trigonal Co2Ni3Cu [P-3m1], (0001) face, 12.1 Å film by EAM (force field) => surface energy σ 1.69 J/m2
Ag2RuBr6, V_Ag× in a sheet, 36-atom cell by HSE12s (remark: doubtful) => calculated maximum bandgap in the neighbourhood of the Fermi energy 0.498 eV
cubic MgLaYAl [F-43m], Ce_La, 1 in 8 by PBEsol => D(E) averaged from about 0.4 eV below to about 0.4 eV above EF 0.964 states/eV per atom, spin polarization near the Fermi level 14.53 %, M_tot per cell 0.650 Bohr magnetons, highest spin magnetic moment among all atomic sites 0.536 Bohr magnetons
tetragonal SrCa2Ga2 [I4/mmm], Ta_Sr, 1 in 5 by r²SCAN => doped-site bond distance d_avg, averaged over the 16 nearest neighbours 3.620 Å, change in cell volume per atom -6.920 %
tetragonal Sc5Pt4Zn [P4/mmm] by PET-OMat-S (machine-learned potential) => bulk modulus B0 118 GPa
tetragonal Ir2PdGa3 [P4/mmm], (1 1 0) face, 4.1 Å film by HISS => calculated band-gap energy 0.00 eV
tetragonal germanium ditelluride [I-42d], (1 1 0) face, 10.3 Å film by PBEsol => average nearest-neighbor distance ⟨dNN⟩ 2.624 Å, distance between the top and bottom atomic planes of the slab 8.198 Å, closest atom–atom distance 2.600 Å
PtNiZn3 [C2/c], (010) surface, 13.6 Å film by r²SCAN => workfunction 3.79 eV
orthorhombic Ti5WGe2Si2 [Cmmm] by PBEsol => volume per atom 15.0 A^3/atom
tetragonal Sc2Pt2In [P4/mbm] by PBEsol => calculated band-gap energy 0.00 eV
monoclinic Pd8AuZn2 [C2/m] by HISS => D(E) averaged from about 0.4 eV below to about 0.4 eV above EF 0.414 states/eV per atom
monoclinic MnCoP6 [C2/m], Co_Mn×, 32-atom cell, from the pure elements by MACE-MPA-0 (machine-learned potential) => ΔEf -0.63 eV
orthorhombic TaRuSi [Pnma], V_Ta×, 24-atom cell by r²SCAN => average outward displacement of the defect's nearest neighbors -0.035 Å, largest host-atom relaxation distance 0.212 Å
monoclinic Sr5N2Se2 [C2/m] by PET-MAD-S 1.6 (machine-learned potential) => bulk modulus B0 47 GPa
AuBiO2 [C2/m], neutral Bi-on-Au antisite (site 2 of 2), 32-atom cell by HSE06 (remark: doubtful: differences from other cells or methods may come from unequal k-meshes, smearings or other settings) => highest spin magnetic moment among all atomic sites 0.371 Bohr magnetons
triclinic PtTeCl2 [P-1], 2D sheet, 2 layers by vdW-DF-cx => electron affinity χ 5.56 eV